amorphous gallium zinc oxide with an atomic Ga:Zn ratio of 5:1, O atom (neighbours Ga at 1.87 Å (which has 4 O), Ga at 1.87 Å (4 O), Ga at 1.89 Å (4 O); 2.83 Å from the defect) at an O vacancy holding one H (charge 0; as H on metal; the missing O was bonded to 3 Ga; nearest metals Ga at 1.7 Å, Ga at 1.8 Å, Ga at 2.0 Å, Ga at 3.2 Å and Ga at 3.5 Å) by LAK on r²SCAN geometries (remark: not checked against measurements; a learned potential made the glass; this form is never the stable one in HSE06) -> isotropic hyperfine interaction constant of the ¹⁷O nucleus -74.4 MHz, ¹⁷O hyperfine tensor eigenvalue closest to zero -66.4 MHz, principal ¹⁷O HFCC (middle in magnitude) -66.7 MHz, largest-magnitude ¹⁷O A-tensor principal component -90.1 MHz
elementary step cyclo[CH<sub>2</sub>CH<sub>2</sub>CHCHCH]* → CpH* + H* over W(110) by rev-vdW-DF2 (remark: not checked against measurements) -> reaction energy for separately adsorbed reactants and products -0.63 eV
polar orthorhombic (Pca21) HfO2 with Ca on 6.25% of the cation sites and compensating vacancies on 3.12% of the O sites, (111) film at 0% biaxial strain, one quasi-random Hf30Ca2O62 cell by DFT (PBEsol) (remark: not checked against measurements) -> ⟨ε^S⟩, static relative permittivity 22.0, out-of-plane static relative permittivity of the film, strain-clamped 22.5, ⟨ε<sub>∞</sub>⟩ 5.00, static dielectric constant along the long a axis at fixed strain 19.9, ε<sub>22</sub>^S (static) 23.1, clamped static relative permittivity along the polar axis c 23.0
a-Al<sub>2</sub>O<sub>3</sub> slab with 7.2 surface OH per nm², reaction O-H* + Mo(PhEt)2 → O-Mo(PhEt)(PhEt·H)* (Mo(PhEt)2 = bis(ethylbenzene)molybdenum) at a full inhibitor layer of ethanol (bound by EtOH + OH* → C2H5O* + H2O; 5.4 per nm²), less one molecule per cell,, surface cell area 1.11 nm² by rev-vdW-DF2//r²SCAN+rVV10 (remark: not checked against measurements; a spectator ligand has slipped on or left its metal; one patch of a glass that a learned potential made; the slab has a lower form) -> reaction energy from the separated reactants to the adsorbed products 1.59 eV
the aqueous oxidation of the Si-H bond of Si(OH)2F-H by HO2⁻, 3 further explicit waters, etchant at 1 mol/L, multistep oxidation by LC-ωPBE-D3(BJ)/SMD//B3LYP-D4 (remark: this method missed its lab check) -> effective activation Gibbs energy at 25 °C (maximum rise above the lowest preceding minimum, reactants included) 89.3 kJ mol⁻¹, log10 of the Eyring rate constant per bond (s⁻¹) at 25 °C and 1 M etchant -2.9
gas-phase dissociation V(OiPr)⁻ → V + OiPr⁻ by ωB97M-V//ωB97X-D3(BJ) (remark: not checked against measurements; a ground state's spin is unsure) -> dissociation energy (T = 0 K) 2.85 eV
amorphous oxide with a metal composition of In:Ga:Zn = 2:2:1, H atom (neighbours Ga at 1.82 Å (which has 4 O), In at 1.86 Å (5 O); nearest O at 2.20 and 2.41 Å) at interstitial H (charge -1; as H on metal; nearest metals Ga at 1.8 Å, In at 1.9 Å, Ga at 2.8 Å, In at 3.1 Å and In at 3.3 Å) by HSE06 on r²SCAN geometries (remark: such values missed their lab check, which had only other elements; a learned potential made the glass; usually not the lowest form at this charge) -> ²H quadrupolar coupling constant (C_Q) 0.044 MHz, electric-field-gradient (EFG) asymmetry η 0.51
a free-standing (110) film of 6 cation layers cut from tetragonal (P42/nmc) HfO2, indexed on a 3.6 × 3.6 × 5.2 Å cell, with 2 × (O replaced by 2 F) on each face per 26 Å² cell by PBEsol on r²SCAN+rVV10 geometries (remark: not checked against measurements; it may have no barrier to the lower form; only metastable) -> surface energy γ (mean of both faces, relative to the crystal and free HF and H2O at 0 K) -1.3 J/m2, E − E<sub>ref</sub> (ref.: bulk monoclinic P21/c with isolated HF and H<sub>2</sub>O at 0 K) -217.1 meV per cation, absolute vacuum-level difference between the two surfaces 0.00 eV
the reaction SiH4* + Cl* → SiH3* + HCl* on Mo(110) precovered with 8.9 Cl per nm², 1.12 nm² cell by harmonic transition-state theory on optB88-vdW//rev-vdW-DF2 (remark: the same calculation in rev-vdW-DF2 missed its lab check on clean surfaces' barriers; an adsorbed state may be short-lived; it may split as it lands; a lower path, on which other bonds change too, may exist; only an estimate, as no saddle converged) -> lg(k<sub>f</sub>/s⁻¹) at 200 °C, site-normalised, unit coverages -11.3, lg(k<sub>f</sub>/s⁻¹) at 300 °C, site-normalised, unit coverages -7.5, lg(k<sub>f</sub>/s⁻¹) at 400 °C, site-normalised, unit coverages -4.8
clean Si(001)-(2×1) under +1.5% biaxial strain, reaction C (adatom) + Si (top layer) → C (top layer) + Si (adatom) (an adatom's exchange into the top layer), 2.44 nm² supercell by HSE06-D3(BJ)//r²SCAN+rVV10 (remark: not checked against measurements; a bare dimer is flat rather than buckled in some state; on this stretched face a flat dimer may be lower) -> E<sub>a</sub> (relative to the path's starting point) 0.91 eV, reverse reaction barrier 1.43 eV, ΔE‡_overall, largest rise from any state to a subsequent one 0.91 eV
reaction N2H4* → 2 NH2* on Ir(111) precovered with 1.9 (MeCp) per nm², supercell area of 1.61 nm² by optB88-vdW//rev-vdW-DF2 (remark: not checked against measurements) -> reaction energy for separately adsorbed reactants and products -1.02 eV
CH<sub>2</sub>CHCHCH<sub>2</sub>O/Ru(0001) by rev-vdW-DF2 -> minimum adsorbate–surface C–Ru distance 2.17 Å, minimum adsorbate–surface O–Ru distance 2.12 Å, r<sub>max</sub>(C–C), adsorbate-internal bonds 1.52 Å, internal C-O bond length of the adsorbate 1.44 Å
gaseous InMe(NMe2)2, name: bis(dimethylamido)(methyl)indium by ωB97M-V//ωB97X-D3(BJ) -> weight of In-centered 5p orbitals in the relaxed anion's excess-electron orbital 39 %, weight of In-centered 5s orbitals in the relaxed anion's excess-electron orbital 23 %, weight of N-centered 2p orbitals in the relaxed anion's excess-electron orbital 16 %, weight of C-centered 2p orbitals in the relaxed anion's excess-electron orbital 8 %, weight of H-centered 1s orbitals in the relaxed anion's excess-electron orbital 5 %, proportion of the additional electron's orbital in the relaxed negative ion not described by the free atoms' occupied shells 7 %
SiF<sub>3</sub>_ads → SiF<sub>2</sub>_ads + F_ads on silicon-terminated tetragonal MoSi<sub>2</sub>(112) by rev-vdW-DF2 -> stretched F-Si bond length in the TS geometry (bond breaking) 2.03 Å, transition-state imaginary-mode wavenumber with immobile slab atoms, sign dropped 62 1/cm, net QTAIM charge on the adsorbate in the transition state -0.69 e, ΔZPE‡ (forward) -0.03 eV
amorphous In-Ga-Zn oxide (In:Ga:Zn = 3:1:2), Zn atom (bonded to 4 O at 1.87 to 2.07 Å), defect-free, quenched sample 1 by LAK on r²SCAN geometries (remark: such values missed their lab check; a learned potential made the glass) -> ⁶⁷Zn NQCC (C_Q) -30.2 MHz
Ag (metallic silver) (Fm-3m, #225), Ag-site Si impurity at the edge dislocation (b = 1/2⟨110⟩), slip vector 1/2⟨110⟩ on (111), line sense along ⟨112⟩, one defect per 9.9 Å of dislocation length by DFT (PBEsol) (remark: the same calculation in r2SCAN missed its lab check) -> defect–dislocation binding energy, positive for attraction 0.24 eV
zinc–iridium neutral-atom pair in isolation, lowest-lying state found, measured from the free-atom dissociation limit by scalar-relativistic r²SCAN (remark: not checked against measurements) -> interatomic potential at 0.35 Å 8045.7 eV, interatomic potential at 0.4 Å 5459.3 eV, interatomic potential at 0.45 Å 3837.3 eV, interatomic potential at 0.5 Å 2759.0 eV, interatomic potential at 0.6 Å 1451.7 eV, interatomic potential at 0.7 Å 790.2 eV
gaseous AlH3(OH2), name: aquatrihydridoaluminium by r²SCAN-D4//ωB97X-D3(BJ) (remark: not checked against measurements; the ion is at best metastable; a dipole-bound anion wouldn't show in this basis) -> AEA (anion consists of loosely bound fragments) 0.16 eV
TaCl<sub>2</sub>⁻ formation by electron attachment to gas-phase TaOCl<sub>2</sub> with loss of a neutral oxygen atom by r²SCAN-D4//ωB97X-D3(BJ) (remark: not checked against measurements; a ground state's spin is unsure) -> thermodynamic energy threshold E<sub>thr</sub> at 0 K 7.04 eV
SiO<sub>2</sub>/Si<sub>3</sub>N<sub>4</sub> stack, Si atom (bonded to 3 N at 1.76 to 1.82 Å and 1 Si at 2.38 Å; 1.6 Å from the defect's centre; 6.0 Å into the amorphous Si3N4 from the interface) at an N vacancy (charge -1; 4.6 Å into the amorphous Si3N4 from the interface) in a stack by HSE06 ΔSCF (remark: atoms' shifts narrowly missed their lab check; one small model of the interface; the frozen core made Si's shifts 12% too large in test molecules) -> XPS binding-energy shift of Si 2p from the same atom's defect-free value -1.15 eV
amorphous InGaZnO4, Zn atom (bonded to 4 O; 3.37 Å from the defect) at an O vacancy (charge 0; the missing O was bonded to 1 In and 2 Ga; nearest metals Ga at 1.6 Å, Ga at 1.8 Å, In at 2.3 Å, Zn at 2.9 Å and Zn at 3.0 Å) by r2SCAN meta-GGA (remark: such values missed their lab check; a learned potential made the glass; the sign means little, as η is near 1) -> ⁶⁷Zn NQCC (C_Q) -30.0 MHz, electric-field-gradient (EFG) asymmetry η 0.98
gaseous Ru(chd)(CO)2, name: dicarbonyl(1,3-cyclohexadiene)ruthenium by ωB97M-V//ωB97X-D3(BJ) -> Ru 4d contribution to the orbital from which the electron is removed in vertical ionisation 61 %, C 2p contribution to the orbital from which the electron is removed in vertical ionisation 25 %, O 2p contribution to the orbital from which the electron is removed in vertical ionisation 7 %, root-mean-square radius of the orbital emptied on vertical ionisation 1.7 Å
second transition state in the aqueous cleavage of the Zr-O bond of Zr(OH)3-OSi(OH)3 (a cluster model of a silicate of Zr) by HF, 3 further explicit waters, etchant at 1 mol/L, a path on which the metal first binds the new group; at this point: 2 H transfers by B3LYP-D4/C-PCM -> r(Zr–O_leaving) 2.251 Å, unsigned wavenumber of the imaginary mode 664 1/cm
gaseous HfI(NMe2), name: (dimethylamido)iodohafnium by B2GP-PLYP-D3(BJ)//ωB97X-D3(BJ) (remark: not checked against measurements; spin-contaminated; probably a little low, as the bonds to iodine come out too short) -> vertical detachment energy of the anion 0.94 eV
amorphous oxide with a metal composition of In:Ga:Zn = 5:1:6, O atom (bonded to 2 In and 3 Zn; 3.44 Å from the defect) at interstitial H (charge -1; as H on metal; nearest metals In at 1.9 Å, Zn at 1.9 Å, Zn at 3.0 Å, In at 3.1 Å and In at 3.3 Å) by r2SCAN meta-GGA (remark: such values missed their lab check; a learned potential made the glass; usually not the lowest form at this charge) -> ¹⁷O quadrupole coupling constant (C_Q) 1.58 MHz, electric-field-gradient (EFG) asymmetry η 0.75
amorphous gallium zinc oxide with an atomic Ga:Zn ratio of 1:1, Zn atom (with a share of the trapped electrons; neighbours O at 1.99 and 2.01 Å; nearest metal Ga at 2.41 Å; 2.21 Å from the defect) at an O vacancy holding one H (charge -1; as H on metal; the missing O was bonded to 2 Ga and 2 Zn; nearest metals Zn at 1.9 Å, Ga at 2.1 Å, Ga at 2.1 Å, Zn at 2.2 Å and Zn at 3.2 Å) by r2SCAN meta-GGA (remark: not checked against measurements; a learned potential made the glass; metals trap two of the electrons, and in HSE06 such forms are almost never as stable as charge +1; without the cell's charged background, about 0.2 eV higher per unit of positive charge; with the core hole its sign may differ) -> initial-state Zn 1s core-level binding energy shift relative to the Zn average in the defect-free film 0.84 eV, Zn 1s binding energy shift in the initial-state approximation, relative to the same atom without the defect 0.46 eV
C (Fd-3m), H on C's site, charge -1, 2 unpaired electrons, H relaxed off the site, no free-carrier scattering by r²SCAN + T-matrix and Boltzmann transport (remark: this method missed its lab check on dopants that give free carriers; leaves out scattering by the defect's spin or reorientation) -> lattice contribution to the thermal conductivity at 300 K with 1 × 10¹⁷ defects per cm³ 2330 W/(m·K), κ<sub>lat</sub>(300 K) at a defect concentration of 1×10¹⁸ cm⁻³ 2230 W/(m·K), lattice thermal conductivity κ<sub>l</sub> (300 K, 1e19 defects/cm³) 1680 W/(m·K), κ<sub>L</sub> at 300 K with 1 × 10²⁰ defects/cm³ 768 W/(m·K), lattice thermal conductivity κ<sub>L</sub> (300 K, 1e21 defects/cm³) 281 W/(m·K)
gas-phase reaction InCl2(hfac) → InCl2 + hfac, hfac: hexafluoroacetylacetonato by ωB97M(2)//PBE0-D3(BJ) (remark: not checked against measurements) -> reaction enthalpy for bond cleavage at 298 K 375.0 kJ mol⁻¹
the aqueous cleavage of the Si-Si bond of SiH(SiH3)2-SiH3 (a cluster model of silicon) by HO2⁻ (keeping its O-O bond), 3 further explicit waters, etchant at 1 mol/L, associative path by DLPNO-CCSD(T)/CBS//B3LYP-D4 plus ωB97M-V/SMD solvation (remark: this method missed its lab check; the change with temperature is unreliable) -> log10 of the Eyring rate constant per bond (s⁻¹) at 80 °C and 1 M etchant -2.1
amorphous oxide with a metal composition of In:Ga:Zn = 4:2:3, 16 Ga atoms, defect-free, melt-quenched sample 6 by r2SCAN meta-GGA (remark: not checked against measurements; a learned potential made the glass) -> atom-to-atom spread (1σ) of the initial-state Ga 1s shift 0.19 eV, most negative deviation of the initial-state gallium 1s binding energy from its mean -0.44 eV, maximum initial-state Ga 1s binding-energy shift relative to the mean over these atoms 0.27 eV
amorphous oxide with a metal composition of In:Ga:Zn = 2:1:2, In atom (bonded to 6 O; 3.79 Å from the defect) at interstitial H (charge -1; as a hydroxyl; nearest metals Zn at 2.5 Å, In at 2.6 Å, Ga at 2.6 Å, Zn at 2.6 Å and Zn at 2.7 Å) by HSE06 on r²SCAN geometries (remark: such values missed their lab check, which had only other elements; a learned potential made the glass; it may ionize in a larger cell; metals trap two of the electrons, and in HSE06 such forms are almost never as stable as charge +1) -> ¹¹⁵In quadrupole coupling C_Q (eQV_zz/h) -282 MHz
AuAl<sub>2</sub> (gold dialuminide) (Fm-3m, #225), one N atom captured by the Al monovacancy, N coordinated by 4 Al, one Au displaced from its lattice site onto the Al sublattice by r2SCAN meta-GGA (remark: rough, from a coarse k-mesh) -> defect relaxation volume -9.0 Å^3